Relaxed structures from a DFT study of interstitial As in Zn4SeS3 (P-43m)

They can include metastable forms and reference structures, such as a clean host or a free molecule. Learned potentials proposed many of the starting structures, and made any amorphous part.

A periodic cell (AsS36Se12Zn48, charge +1), relaxed in r2SCAN:
97
Lattice="5.4591 10.9182 5.4591 5.4591 5.4591 -10.9182 -5.4591 10.9182 -5.4591" pbc="T T T"
S 2.276 15.226 -14.033
Zn 1.165 14.575 -12.051
Zn 4.311 17.974 -12.037
Se 0.022 16.372 -10.951
S 2.716 19.177 -10.85
Se 5.431 21.818 -10.943
S 2.756 13.544 -10.806
Zn 3.989 9.569 -9.555
Zn 1.362 12.245 -9.458
Zn -1.403 14.967 -9.541
Zn 4.064 14.964 -9.468
Zn 1.416 17.76 -9.505
Zn 4.065 20.475 -9.458
Zn 6.824 23.193 -9.542
S 5.381 8.285 -8.191
S 2.703 10.898 -8.151
S -0.009 13.64 -8.204
S 5.47 13.618 -8.185
S 2.736 16.372 -8.183
S 5.459 19.094 -8.196
S 2.665 21.797 -8.172
S 5.3 24.408 -8.184
Zn 4.048 6.85 -6.9
Zn 1.372 9.5 -6.856
Zn 6.858 9.559 -6.856
Zn -1.44 12.332 -6.902
Zn 4.064 12.294 -6.865
Zn 1.394 14.96 -6.876
Zn 6.86 14.961 -6.87
Zn 6.846 20.429 -6.876
Zn 4.071 17.769 -6.85
Zn 1.362 20.392 -6.843
Zn 3.944 23.128 -6.796
S -2.714 13.816 -5.633
S 2.732 8.186 -5.49
Se 5.458 10.924 -5.45
S 2.72 13.621 -5.485
S 8.192 13.636 -5.47
Se 0.021 16.391 -5.489
Se 5.468 16.36 -5.473
S 2.726 19.091 -5.464
S 8.179 19.106 -5.48
Se -0.049 10.933 -5.45
Se 5.449 21.802 -5.447
Zn -4.266 12.676 -4.372
Zn -1.202 9.175 -4.303
Zn 1.434 6.823 -4.126
Zn 4.065 9.499 -4.081
Zn 1.414 12.314 -4.053
Zn 6.866 12.317 -4.058
Zn 4.077 14.933 -4.104
Zn -1.389 15.028 -4.096
Zn 9.504 14.969 -4.065
Zn 1.404 17.772 -4.061
Zn 6.867 17.765 -4.082
Zn 4.04 20.412 -4.063
S 2.759 5.483 -2.797
S 5.448 8.167 -2.75
S 2.736 10.909 -2.754
As -2.692 11.78 -2.788
S 2.741 16.332 -2.797
S 5.47 19.093 -2.753
S 0.07 8.117 -2.731
S 5.458 13.631 -2.74
S 0.045 13.707 -2.75
S 8.183 16.367 -2.741
S -0.008 19.095 -2.742
S 2.715 21.83 -2.746
Zn 1.353 4.158 -1.534
Zn 4.111 17.672 -1.513
Zn -1.418 6.853 -1.42
Zn 4.059 6.851 -1.422
Zn 1.44 9.503 -1.429
Zn 4.061 12.304 -1.414
Zn 1.445 15.014 -1.397
Zn 6.856 14.952 -1.418
Zn -1.415 17.771 -1.425
Zn 1.395 20.429 -1.425
S 2.723 18.953 -0.161
Se -0.018 5.462 -0.027
S 2.732 8.168 -0.017
Se 0.054 10.856 0.045
Se 5.441 10.903 -0.005
S 2.724 13.635 -0.017
S 8.162 13.636 0.014
Se 5.463 16.346 -0.02
Zn 1.388 6.848 1.367
Zn 4.047 9.502 1.388
Zn 1.426 12.313 1.417
Zn 6.821 12.307 1.401
Zn 4.038 14.971 1.38
S 2.72 5.452 2.705
S 2.73 10.897 2.724
S 5.426 13.649 2.71
S 2.717 16.381 2.715
Zn 4.036 12.306 4.037
Se 5.447 10.923 5.436

A periodic cell (AsS18Se6Zn24, atomic moments summing to 0.6 μB), relaxed in r2SCAN with forces of up to 0.15 eV/Å left:
49
Lattice="-5.4591 -5.4591 5.4591 -5.4591 5.4591 5.4591 -5.4591 0 -10.9182" pbc="T T T"
Zn -6.829 -1.349 -9.495
S -8.173 0.001 -8.151
Zn -9.519 -1.344 -6.809
Zn -6.809 1.345 -6.814
Zn -9.749 3.794 -6.604
Se -10.887 -5.411 -5.43
S -8.178 -2.623 -5.355
Se -10.941 -0.013 -5.383
Se -5.401 -0.009 -5.395
S -8.165 2.572 -5.334
Zn -12.053 -1.783 -4.174
Zn -9.324 -4.174 -4.045
Zn -6.841 -1.336 -3.972
Zn -9.537 1.335 -3.927
S -2.689 0.036 -2.8
S -10.71 -2.949 -2.683
S -5.431 -2.697 -2.715
S -10.727 2.922 -2.708
S -8.17 -0.003 -2.627
As -13.432 -0.91 -2.473
Zn -4.061 -1.272 -1.487
Zn -9.507 -1.435 -1.388
Zn -6.844 1.439 -1.36
Zn -6.772 -4.026 -1.344
Zn -9.362 4.163 -1.332
Zn -12.119 1.774 -1.239
S -8.154 -2.712 0.021
Se -10.936 0.01 -0.043
Se -5.46 0.018 0.006
S -8.146 2.748 0.054
Zn -9.494 -4.005 1.406
Zn -12.276 -1.457 1.384
Zn -6.928 -1.305 1.406
Zn -9.543 1.413 1.392
Zn -4.044 1.375 1.424
Zn -6.803 4.034 1.462
S -10.884 -2.723 2.766
S -5.558 -2.575 2.774
S -13.461 -0.017 2.771
S -8.268 0.016 2.752
S -5.531 2.584 2.782
Zn -6.827 -4.094 3.999
Zn -9.491 -1.412 4.111
Zn -6.961 1.341 4.138
S -8.18 2.926 5.338
S -8.175 -2.846 5.403
Se -10.86 0.013 5.538
Zn -9.727 1.788 6.701
S -7.857 1.152 7.817

A periodic cell (AsS18Se6Zn24, charge +3), relaxed in HSE06 with forces of up to 0.11 eV/Å left:
49
Lattice="-5.4591 -5.4591 5.4591 -5.4591 5.4591 5.4591 -5.4591 0 -10.9182" pbc="T T T"
Zn -6.966 -1.507 -9.332
Zn -9.452 -4.003 -6.8
Zn -9.441 3.925 -6.822
Zn -6.917 1.283 -6.703
S -7.985 -2.505 -5.848
Se -10.919 0.001 -5.402
S -8.159 2.713 -5.384
Se -10.817 -5.363 -5.25
Se -5.465 -0.028 -5.344
Zn -12.235 -1.508 -4.103
Zn -9.449 1.337 -4.035
Zn -4.094 1.397 -3.95
Zn -6.837 -1.392 -3.936
As -9.384 -3.999 -3.756
S -10.796 2.751 -2.788
S -5.495 -2.773 -2.665
S -8.219 -0.057 -2.657
S -13.624 -0.006 -2.712
S -5.509 2.719 -2.651
S -2.74 -0.012 -2.649
S -10.958 -2.801 -2.547
Zn -12.053 1.377 -1.482
Zn -4.106 -1.402 -1.36
Zn -6.846 -4.025 -1.269
Zn -6.887 1.369 -1.335
Zn -9.492 -1.382 -1.247
Zn -9.602 3.925 -1.184
S -8.218 -2.763 0.101
Se -10.942 -0.009 0.092
Se -5.465 -0.008 0.056
S -8.185 2.673 0.107
Zn -6.971 -1.306 1.377
Zn -4.137 1.479 1.395
Zn -12.318 -1.422 1.472
Zn -9.523 1.38 1.496
Zn -6.895 4.048 1.479
S -5.434 -2.758 2.741
S -2.707 0.134 2.651
S -8.195 -0.001 2.816
S -5.473 2.759 2.819
S -13.721 -0.093 2.954
Zn -4.092 -1.141 3.936
Zn -7.005 -3.992 4.077
Zn -9.563 -1.388 4.071
Zn -6.857 1.393 4.109
S -8.225 -2.688 5.495
Se -10.968 -0.056 5.5
S -8.156 2.771 5.475
Zn -9.512 1.381 6.689

A periodic cell (AsS18Se6Zn24, charge +2, net moment 1 μB), relaxed in HSE06 with forces of up to 0.10 eV/Å left:
49
Lattice="-5.4591 -5.4591 5.4591 -5.4591 5.4591 5.4591 -5.4591 0 -10.9182" pbc="T T T"
Zn -6.781 1.267 -6.877
Zn -9.698 2.929 -6.656
S -8.234 -2.634 -5.44
Se -5.436 -0.044 -5.419
S -8.068 2.402 -5.229
Zn -6.873 -1.364 -4.001
Zn -9.564 -3.88 -3.942
Zn -9.592 1.223 -3.872
S -10.831 2.859 -2.785
S -11.023 -2.651 -2.652
S -5.493 -2.72 -2.721
S -2.783 0.05 -2.712
S -5.511 2.734 -2.702
S -8.203 -0.061 -2.612
Zn -6.898 -4.017 -1.393
Zn -4.115 -1.363 -1.437
Zn -6.897 1.425 -1.363
Zn -12.166 1.702 -1.351
Zn -9.444 4.115 -1.363
Zn -9.556 -1.4 -1.302
As -14.196 -0.254 -0.762
S -8.236 -2.739 0.028
Se -10.994 0.048 -0.015
Se -5.517 -0.02 -0.028
S -8.199 2.746 0.038
Zn -4.093 1.326 1.312
Zn -9.573 -4.028 1.417
Zn -6.946 -1.349 1.374
Zn -9.577 1.438 1.401
Zn -6.938 4.156 1.402
Zn -12.304 -1.343 1.482
S -5.634 2.559 2.631
S -5.52 -2.605 2.737
S -8.316 -0.031 2.704
S -2.731 0.005 2.685
S -13.694 0.07 2.708
Zn -6.993 -3.893 3.951
Zn -9.613 -1.383 4.077
Zn -4.094 -1.325 4.065
Zn -7.047 1.303 4.051
Se -5.539 -5.252 5.408
S -8.216 2.789 5.411
S -8.264 -2.682 5.486
Se -10.975 0.035 5.469
Se -5.54 0.031 5.482
Zn -9.707 1.609 6.747
Zn -6.891 4.031 6.835
Zn -6.919 -1.4 6.861
S -8.171 0.351 8.072

A periodic cell (AsS18Se6Zn24, charge +1), relaxed in HSE06:
49
Lattice="-5.4591 -5.4591 5.4591 -5.4591 5.4591 5.4591 -5.4591 0 -10.9182" pbc="T T T"
Zn -6.781 1.266 -6.854
S -8.222 -2.596 -5.414
Se -5.41 -0.052 -5.416
S -8.085 2.314 -5.213
Zn -6.87 -1.341 -3.991
Zn -9.558 -3.854 -3.943
Zn -9.605 1.218 -3.859
S -10.826 2.859 -2.763
S -5.487 -2.723 -2.719
S -2.754 0.06 -2.714
S -5.547 2.755 -2.73
S -11.037 -2.633 -2.626
S -8.215 -0.074 -2.587
Zn -4.09 -1.368 -1.461
Zn -6.892 -4.024 -1.385
Zn -6.897 1.427 -1.377
Zn -9.428 4.117 -1.374
Zn -9.574 -1.399 -1.274
Zn -12.198 1.694 -1.329
As -14.298 -0.349 -0.874
Se -5.512 -0.042 -0.056
S -8.234 -2.743 0.04
Se -10.984 0.066 0.006
S -8.193 2.747 0.035
Zn -4.086 1.292 1.303
Zn -9.581 -4.024 1.433
Zn -12.405 -1.361 1.377
Zn -6.946 -1.342 1.38
Zn -9.564 1.431 1.405
Zn -6.903 4.113 1.433
S -5.674 2.458 2.607
S -5.521 -2.597 2.734
S -8.332 -0.05 2.722
S -2.713 -0.008 2.683
S -13.686 0.086 2.712
Zn -6.986 -3.879 3.988
Zn -9.653 -1.398 4.077
Zn -4.081 -1.324 4.07
Zn -7.044 1.269 4.083
Zn -4.158 2.979 4.112
S -8.196 2.804 5.395
Se -5.557 -5.16 5.486
S -8.29 -2.667 5.505
Se -10.97 0.041 5.499
Se -5.537 0.004 5.497
Zn -9.673 1.626 6.751
Zn -6.835 4.053 6.804
Zn -6.956 -1.359 6.902
S -8.1 0.451 8.036

A periodic cell (AsS18Se6Zn24, net moment 1 μB), relaxed in HSE06 with forces of up to 0.14 eV/Å left:
49
Lattice="-5.4591 -5.4591 5.4591 -5.4591 5.4591 5.4591 -5.4591 0 -10.9182" pbc="T T T"
Zn -6.831 1.362 -6.921
Zn -9.495 4.053 -6.807
S -8.19 -2.534 -5.574
Se -10.917 0.022 -5.453
S -8.179 2.614 -5.515
Se -10.863 -5.448 -5.38
Se -5.436 0.055 -5.423
Zn -9.726 -3.682 -4.208
Zn -6.833 -1.354 -4.038
Zn -9.505 1.377 -4.029
Zn -12.26 4.03 -3.999
S -11.021 -2.575 -2.682
S -5.269 -2.535 -2.714
S -8.172 -0.001 -2.691
S -2.542 -0.018 -2.691
S -5.252 2.509 -2.68
S -10.994 2.582 -2.672
Zn -6.808 1.343 -1.354
Zn -9.521 -1.345 -1.35
Zn -3.907 -1.294 -1.334
Zn -12.425 1.341 -1.309
Zn -6.654 -3.684 -1.241
Zn -9.761 3.792 -1.13
S -8.176 -2.619 0.104
Se -10.939 -0.008 0.075
Se -5.403 -0.01 0.065
S -8.162 2.575 0.122
Zn -12.041 -1.786 1.272
Zn -9.322 -4.173 1.41
Zn -4.035 1.455 1.402
Zn -6.813 4.004 1.381
Zn -6.84 -1.333 1.493
Zn -9.537 1.336 1.529
S -13.294 1.137 2.345
S -5.431 -2.699 2.743
S -2.688 0.036 2.651
S -8.172 0.001 2.836
S -5.422 2.739 2.764
As -13.422 -0.912 2.994
Zn -4.063 -1.268 3.967
Zn -6.77 -4.031 4.111
Zn -9.507 -1.436 4.073
Zn -6.842 1.443 4.098
Se -10.939 0.008 5.41
S -8.148 -2.712 5.479
S -8.15 2.748 5.513
Zn -9.548 1.412 6.847
Zn -6.927 -1.298 6.867
S -8.27 0.022 8.213

A periodic cell (AsS18Se6Zn24, charge -1), relaxed in HSE06 with forces of up to 0.18 eV/Å left:
49
Lattice="-5.4591 -5.4591 5.4591 -5.4591 5.4591 5.4591 -5.4591 0 -10.9182" pbc="T T T"
As -7.607 0.66 -8.605
Zn -6.759 1.554 -6.625
Zn -9.735 -1.774 -6.519
Se -10.816 0.076 -5.468
Se -5.405 0.019 -5.354
S -8.145 2.868 -5.337
S -8.142 -2.846 -5.239
Zn -12.225 -1.319 -4.067
Zn -12.155 3.911 -4.138
Zn -6.834 -1.381 -3.983
Zn -9.417 1.429 -4.015
Zn -9.587 -4.119 -3.913
S -13.559 0.059 -2.753
S -5.446 -2.731 -2.683
S -10.817 -2.582 -2.666
S -2.789 -0.023 -2.686
S -8.093 0.071 -2.667
S -10.816 2.701 -2.664
Zn -14.857 -1.371 -1.462
Zn -12.315 1.461 -1.364
Zn -6.843 -4.021 -1.329
Zn -4.045 -1.432 -1.334
Zn -9.438 -1.293 -1.341
Zn -6.752 1.431 -1.319
Zn -9.503 4.082 -1.332
S -8.162 -2.68 0.042
Se -16.251 -0.049 -0.042
Se -10.891 0.069 0.046
S -8.127 2.778 0.025
Se -5.364 0.035 0.075
Zn -4.009 1.69 1.305
Zn -9.478 1.479 1.405
Zn -6.849 4.163 1.421
Zn -9.479 -3.999 1.466
Zn -6.745 -1.424 1.454
Zn -12.279 -1.292 1.498
S -3.275 -1.251 2.501
S -8.121 0.046 2.634
S -5.441 2.844 2.701
S -5.635 -2.954 2.796
S -10.879 -2.66 2.776
S -13.635 0.027 2.846
Zn -6.755 1.378 3.938
Zn -9.481 -1.239 3.994
Zn -6.965 -4.189 4.199
S -8.115 -2.505 5.329
S -8.096 2.629 5.319
Se -10.867 0.062 5.489
Zn -9.45 1.502 6.89

A periodic cell (AsS18Se6Zn24, charge -3), relaxed in HSE06:
49
Lattice="-5.4591 -5.4591 5.4591 -5.4591 5.4591 5.4591 -5.4591 0 -10.9182" pbc="T T T"
S -8.067 -0.253 -8.127
Zn -9.422 -1.518 -6.802
Zn -6.533 1.197 -6.846
Se -10.833 0.009 -5.486
S -8.116 -2.825 -5.435
S -8.162 2.398 -5.405
Se -5.36 -0.263 -5.257
Zn -9.432 -4.338 -4.198
Zn -12.226 4.005 -4.119
Zn -6.886 -1.542 -3.909
Zn -9.455 1.3 -3.909
S -12.817 -2.65 -2.85
S -5.415 2.609 -2.754
S -2.702 -0.104 -2.712
S -10.882 2.668 -2.733
S -8.059 0.004 -2.596
S -5.554 -2.839 -2.545
As -9.819 -3.357 -2.132
Zn -14.618 -1.632 -1.632
Zn -7.506 -3.976 -1.509
Zn -12.344 1.395 -1.49
Zn -4.131 -1.4 -1.376
Zn -9.449 3.99 -1.418
Zn -6.727 1.375 -1.282
Zn -9.373 -1.295 -1.188
Se -10.986 0.007 0.007
S -8.178 2.646 0.04
Se -5.265 0.091 0.158
S -8.048 -2.525 0.413
Zn -12.232 -1.73 1.236
Zn -9.406 -4.106 1.405
Zn -9.638 1.451 1.438
Zn -6.815 4.022 1.373
Zn -3.624 1.571 1.54
Zn -6.734 -1.168 1.629
S -13.524 -0.437 2.537
S -5.445 2.689 2.671
S -5.449 -2.684 2.801
S -8.232 0.165 2.791
Zn -9.702 -1.268 3.912
Zn -6.828 -4.117 4.022
Zn -6.803 1.476 4.077
S -8.284 -2.643 5.067
Se -11.139 0.089 5.342
Se -5.371 5.281 5.272
S -8.195 2.748 5.426
Zn -7.154 -1.115 6.497
Zn -9.732 1.532 6.702
S -8.353 0.296 8.03

A periodic cell (AsS18Se6Zn24, charge +5), relaxed in HSE06:
49
Lattice="-5.4591 -5.4591 5.4591 -5.4591 5.4591 5.4591 -5.4591 0 -10.9182" pbc="T T T"
Se -5.428 0.023 -10.766
Zn -7.017 -1.549 -9.31
S -8.189 0.041 -8.163
Zn -9.399 3.861 -6.884
Zn -6.922 1.264 -6.688
Se -5.45 -0.022 -5.37
S -8.143 2.72 -5.393
Se -10.936 0.083 -5.338
S -8.323 -2.919 -5.226
Zn -9.446 1.412 -3.983
Zn -4.088 1.402 -3.953
As -9.533 -4.144 -3.861
Zn -6.678 -1.224 -3.746
S -10.836 -2.822 -2.651
S -2.73 0.001 -2.663
S -5.479 2.729 -2.652
S -10.884 2.752 -2.691
S -8.193 0.03 -2.629
Zn -11.991 1.148 -1.537
Zn -6.772 -3.925 -1.258
Zn -4.071 -1.36 -1.348
Zn -6.84 1.426 -1.302
Zn -9.367 -1.36 -1.244
Zn -9.586 3.956 -1.204
S -8.196 -2.773 0.106
Se -10.853 -0.043 0.103
Se -5.448 0.004 0.057
S -8.158 2.739 0.075
Zn -7.017 -1.235 1.318
Zn -12.233 -1.471 1.414
Zn -4.129 1.431 1.44
Zn -9.457 1.425 1.47
Zn -6.881 4.076 1.477
S -5.438 -2.757 2.731
S -13.694 0.039 2.82
S -8.184 0.017 2.817
S -10.871 2.71 2.797
S -5.477 2.758 2.8
Zn -4.339 -1.07 3.896
Zn -7.09 -3.907 4.009
Zn -9.548 -1.371 4.061
Zn -6.864 1.418 4.092
S -8.258 -2.706 5.521
Se -10.985 -0.055 5.459
S -8.146 2.79 5.456
Zn -9.526 1.396 6.588
Zn -6.777 -1.513 6.727
S -8.175 -0.018 8.176
Zn -9.504 1.399 9.439

A periodic cell (AsS18Se6Zn24, charge -2, net moment 1 μB), relaxed in HSE06 with forces of up to 0.22 eV/Å left:
49
Lattice="-5.4591 -5.4591 5.4591 -5.4591 5.4591 5.4591 -5.4591 0 -10.9182" pbc="T T T"
S -8.133 -0.265 -8.131
Zn -9.495 -1.531 -6.804
Zn -6.82 1.154 -6.688
S -8.129 -2.788 -5.408
Se -10.853 -0.011 -5.45
Se -5.401 -0.238 -5.256
S -8.197 2.533 -5.26
Zn -9.439 -4.239 -4.163
Zn -12.227 4.008 -4.101
Zn -6.878 -1.542 -3.896
Zn -9.488 1.292 -3.879
S -12.999 -2.578 -2.78
S -2.667 -0.085 -2.769
S -5.419 2.632 -2.783
S -10.859 2.718 -2.699
S -8.095 -0.045 -2.595
As -10.389 -3.229 -2.307
Zn -14.736 -1.539 -1.559
Zn -6.925 -4.132 -1.353
Zn -4.054 -1.37 -1.408
Zn -12.3 1.442 -1.429
Zn -9.465 4.043 -1.382
Zn -9.428 -1.394 -1.274
Zn -6.726 1.351 -1.332
Se -10.953 -0.015 0.002
S -8.144 2.663 -0.015
S -8.048 -2.736 0.147
Se -5.276 0.061 0.094
Zn -9.443 -4.127 1.383
Zn -12.281 -1.549 1.376
Zn -6.769 -1.296 1.42
Zn -9.555 1.415 1.37
Zn -6.808 3.979 1.375
Zn -3.663 1.564 1.545
S -5.479 -2.69 2.731
S -13.525 -0.161 2.727
S -8.183 0.062 2.676
S -5.467 2.658 2.684
S -10.899 2.633 2.846
Zn -9.569 -1.368 3.868
Zn -6.782 -4.145 3.987
Zn -6.811 1.387 4.036
S -8.22 -2.722 5.086
Se -5.357 5.315 5.324
Se -10.885 -0.043 5.439
S -8.14 2.755 5.376
Zn -7.193 -1.101 6.538
Zn -9.608 1.593 6.733
S -8.302 0.37 8.097

A periodic cell (AsS18Se6Zn24, charge +4, net moment 1 μB), relaxed in HSE06 with forces of up to 0.17 eV/Å left:
49
Lattice="-5.4591 -5.4591 5.4591 -5.4591 5.4591 5.4591 -5.4591 0 -10.9182" pbc="T T T"
Se -5.429 0.027 -10.773
Zn -6.996 -1.531 -9.321
S -8.184 0.049 -8.169
Zn -9.425 3.882 -6.857
Zn -6.913 1.301 -6.709
S -8.174 -2.734 -5.51
Se -10.932 0.049 -5.363
Se -5.448 -0.013 -5.383
S -8.162 2.716 -5.376
Zn -9.473 1.384 -3.988
As -9.477 -4.056 -3.877
Zn -6.722 -1.271 -3.823
S -13.623 -0.006 -2.722
S -2.734 -0.008 -2.671
S -5.481 2.722 -2.656
S -10.871 2.75 -2.702
S -10.918 -2.768 -2.602
S -8.2 0.002 -2.644
Zn -4.081 -1.377 -1.356
Zn -12.081 1.3 -1.424
Zn -6.809 -3.977 -1.276
Zn -9.432 -1.366 -1.259
Zn -6.851 1.404 -1.317
Zn -9.567 3.969 -1.225
S -8.208 -2.765 0.09
Se -10.884 -0.028 0.101
Se -5.452 -0.005 0.053
S -8.169 2.716 0.078
Zn -6.993 -1.27 1.342
Zn -12.265 -1.448 1.441
Zn -4.124 1.417 1.438
Zn -9.542 -4.057 1.496
Zn -9.481 1.408 1.478
Zn -6.879 4.063 1.468
S -5.443 -2.733 2.743
S -13.673 -0.012 2.849
S -8.192 0.003 2.814
S -10.901 2.703 2.795
S -5.471 2.748 2.795
Zn -7.054 -3.959 4.043
Zn -4.156 -1.185 4.033
Zn -9.548 -1.387 4.075
Zn -6.852 1.397 4.087
S -8.244 -2.716 5.522
Se -10.968 -0.048 5.476
S -8.143 2.778 5.456
Zn -9.52 1.406 6.635
Zn -6.789 -1.501 6.774
Zn -9.536 1.372 9.455

A periodic cell (AsS18Se6Zn24, charge +5), relaxed in DD-RSH-CAM with forces of up to 0.19 eV/Å left:
49
Lattice="-5.4591 -5.4591 5.4591 -5.4591 5.4591 5.4591 -5.4591 0 -10.9182" pbc="T T T"
Zn -7.014 -1.538 -9.317
S -8.187 0.048 -8.162
Zn -9.403 3.867 -6.881
Zn -6.915 1.27 -6.689
Se -5.454 -0.027 -5.37
S -8.138 2.729 -5.394
Se -10.883 -5.424 -5.297
Se -10.937 0.083 -5.326
S -8.325 -2.913 -5.223
Zn -9.444 1.418 -3.984
As -9.528 -4.134 -3.862
Zn -4.093 1.395 -3.95
Zn -6.697 -1.242 -3.764
S -10.824 -2.83 -2.658
S -2.727 0 -2.66
S -10.883 2.761 -2.694
S -8.197 0.027 -2.632
S -5.481 2.725 -2.649
Zn -11.995 1.164 -1.525
Zn -4.075 -1.363 -1.355
Zn -6.776 -3.925 -1.265
Zn -6.839 1.416 -1.301
Zn -9.366 -1.367 -1.244
Zn -9.58 3.963 -1.209
S -8.199 -2.783 0.111
Se -10.854 -0.046 0.102
Se -5.448 -0.006 0.06
S -8.156 2.736 0.071
Zn -7.007 -1.254 1.329
Zn -12.236 -1.462 1.424
Zn -4.134 1.429 1.44
Zn -9.453 1.418 1.467
Zn -6.882 4.072 1.477
S -5.433 -2.757 2.722
S -8.179 0.011 2.82
S -13.702 0.053 2.806
S -10.873 2.705 2.787
S -5.478 2.758 2.803
Zn -4.33 -1.072 3.911
Zn -7.087 -3.905 4.014
Zn -9.547 -1.375 4.064
Zn -6.86 1.413 4.095
S -8.141 2.796 5.449
S -8.258 -2.703 5.53
Se -10.995 -0.061 5.451
Zn -9.527 1.394 6.573
Zn -6.782 -1.507 6.746
S -8.178 -0.008 8.172
Zn -9.51 1.397 9.44

A periodic cell (AsS18Se6Zn24, charge +4, net moment 1 μB), relaxed in DD-RSH-CAM with forces of up to 0.11 eV/Å left:
49
Lattice="-5.4591 -5.4591 5.4591 -5.4591 5.4591 5.4591 -5.4591 0 -10.9182" pbc="T T T"
Zn -6.991 -1.52 -9.329
S -8.184 0.058 -8.177
Zn -9.423 3.883 -6.856
Zn -6.913 1.294 -6.704
S -8.165 -2.721 -5.529
Se -10.936 0.048 -5.354
Se -5.451 -0.018 -5.377
S -8.156 2.72 -5.377
Se -10.878 -5.416 -5.3
Zn -9.468 1.385 -3.989
Zn -4.087 1.399 -3.959
As -9.473 -4.047 -3.854
Zn -6.739 -1.29 -3.842
S -13.629 0.002 -2.726
S -2.732 -0.007 -2.667
S -5.486 2.718 -2.652
S -10.864 2.759 -2.713
S -10.913 -2.777 -2.6
S -8.202 -0.008 -2.646
Zn -4.084 -1.38 -1.362
Zn -12.067 1.302 -1.434
Zn -6.81 -3.976 -1.279
Zn -9.429 -1.372 -1.255
Zn -6.854 1.395 -1.317
Zn -9.571 3.966 -1.219
S -8.205 -2.772 0.095
Se -10.887 -0.031 0.099
Se -5.456 -0.015 0.055
S -8.167 2.712 0.078
Zn -12.265 -1.443 1.447
Zn -6.982 -1.288 1.354
Zn -4.131 1.42 1.434
Zn -9.478 1.4 1.477
Zn -6.882 4.062 1.469
S -5.436 -2.738 2.739
S -13.686 -0.005 2.849
S -8.185 -0.001 2.816
S -10.904 2.699 2.786
S -5.473 2.753 2.798
Zn -7.056 -3.952 4.046
Zn -4.163 -1.169 4.026
Zn -9.55 -1.389 4.073
Zn -6.85 1.395 4.089
S -8.137 2.786 5.449
S -8.247 -2.708 5.528
Se -10.974 -0.053 5.472
Zn -9.521 1.405 6.619
Zn -6.797 -1.494 6.788
Zn -9.534 1.374 9.461

A periodic cell (AsS18Se6Zn24, charge +3), relaxed in DD-RSH-CAM with forces of up to 0.22 eV/Å left:
49
Lattice="-5.4591 -5.4591 5.4591 -5.4591 5.4591 5.4591 -5.4591 0 -10.9182" pbc="T T T"
Zn -6.962 -1.493 -9.344
Zn -9.436 -3.99 -6.791
Zn -9.438 3.925 -6.818
Zn -6.923 1.258 -6.69
S -7.951 -2.467 -5.922
Se -10.913 -0.013 -5.401
S -8.15 2.715 -5.385
Se -5.466 -0.036 -5.324
Se -10.797 -5.345 -5.237
Zn -12.236 -1.507 -4.084
Zn -6.875 -1.436 -3.971
Zn -9.435 1.326 -4.044
Zn -4.094 1.395 -3.938
As -9.353 -3.97 -3.734
S -10.776 2.763 -2.816
S -5.504 -2.778 -2.672
S -8.22 -0.079 -2.661
S -13.627 -0.008 -2.716
S -5.518 2.721 -2.651
S -2.74 -0.013 -2.633
S -10.951 -2.822 -2.526
Zn -12.033 1.383 -1.515
Zn -4.12 -1.404 -1.362
Zn -6.842 -4.021 -1.257
Zn -6.892 1.354 -1.342
Zn -9.492 -1.383 -1.23
Zn -9.619 3.908 -1.165
S -8.219 -2.765 0.116
Se -10.959 -0.006 0.089
Se -5.474 -0.009 0.059
S -8.183 2.66 0.111
Zn -6.952 -1.324 1.393
Zn -4.156 1.499 1.383
Zn -12.332 -1.412 1.484
Zn -9.525 1.368 1.496
Zn -6.905 4.052 1.48
S -2.706 0.16 2.625
S -5.437 -2.767 2.742
S -8.189 -0.006 2.816
S -5.484 2.769 2.825
S -13.742 -0.083 2.981
Zn -4.097 -1.12 3.902
Zn -7.006 -3.988 4.091
Zn -9.563 -1.388 4.066
Zn -6.857 1.388 4.117
S -8.226 -2.675 5.499
Se -10.965 -0.061 5.5
S -8.158 2.774 5.47
Zn -9.511 1.378 6.681

A periodic cell (AsS18Se6Zn24, charge +2, net moment 1 μB), relaxed in DD-RSH-CAM:
49
Lattice="-5.4591 -5.4591 5.4591 -5.4591 5.4591 5.4591 -5.4591 0 -10.9182" pbc="T T T"
Zn -6.777 1.268 -6.872
Zn -9.726 2.909 -6.617
S -8.239 -2.624 -5.439
Se -5.434 -0.055 -5.424
S -8.057 2.396 -5.215
Zn -9.579 -3.88 -3.954
Zn -6.87 -1.365 -3.998
Zn -9.586 1.215 -3.861
S -10.82 2.87 -2.793
S -5.492 -2.731 -2.722
S -11.025 -2.648 -2.654
S -2.776 0.053 -2.706
S -5.516 2.734 -2.706
S -8.204 -0.073 -2.603
Zn -6.897 -4.025 -1.393
Zn -4.111 -1.372 -1.445
Zn -6.894 1.42 -1.366
Zn -12.159 1.726 -1.356
Zn -9.433 4.119 -1.367
Zn -9.557 -1.411 -1.293
As -14.183 -0.246 -0.762
S -8.237 -2.755 0.033
Se -5.509 -0.028 -0.035
Se -10.992 0.057 -0.028
S -8.197 2.744 0.031
Zn -4.101 1.331 1.315
Zn -9.581 -4.039 1.42
Zn -6.952 -1.345 1.366
Zn -9.574 1.435 1.394
Zn -6.939 4.155 1.406
Zn -12.304 -1.338 1.475
S -5.636 2.573 2.631
S -5.526 -2.589 2.734
S -8.332 -0.043 2.701
S -2.729 0.015 2.687
S -13.698 0.079 2.696
Zn -6.99 -3.884 3.952
Zn -7.056 1.302 4.033
Zn -9.617 -1.393 4.085
Zn -4.097 -1.315 4.063
Se -5.536 -5.284 5.387
S -8.209 2.785 5.409
S -8.26 -2.683 5.497
Se -10.969 0.034 5.479
Se -5.54 0.049 5.479
Zn -9.709 1.62 6.751
Zn -6.894 4.034 6.837
Zn -6.919 -1.388 6.865
S -8.167 0.356 8.082
